Computed values

Compound, Symmetry, Case, Method, Remark, Result, experimental value
C5 Sb6 Se5, "Cm, no. 8", -, LDA, -, mean density of states in a window of roughly ±0.4 eV centred on EF 0.264 states/eV per atom, -
gamma-Ge3N4, Fd-3m, -, PBEsol, doubtful, calculated E_gap 2.14 eV, -
As2 B3 Ga1 N2, "Pmm2, no. 25", -, LDA, doubtful: the gap is so narrow that the bands may be inverted, directionally averaged hole effective mass (harmonic mean) 0.336 m₀, -
Al2 La1 O6 Y1, "I-42m, no. 121", uniaxial strain ε = +1.6% along [100], PBE, doubtful, directionally averaged hole effective mass (harmonic mean) 1.070 m₀, -
L11 PtCo, R-3m, -, LDA, -, mean density of states in a window of roughly ±0.2 eV centred on EF 1.065 states/eV per atom; Fermi-surface average of vF 3.961 10⁵ m/s; spin polarization near EF -61.58 %; largest on-site spin moment 1.827 Bohr magnetons, "PtCo (CuAuI type, P4/mmm): ordered moment = 1.6 μB (for Co, ordered)"
Al3 As1 P1 Sb1, "Imm2, no. 44", -, GW (G0W0@PBE), -, calculated E_gap 1.77 eV, -
GaAlAs2, Cm, +0.8% uniaxial strain along [100], TPSS, -, calculated E_gap 1.28 eV, -
Na2 O3 Ti1, "C2/c, no. 15", -, PBEsol, -, me* 2.57 m₀, -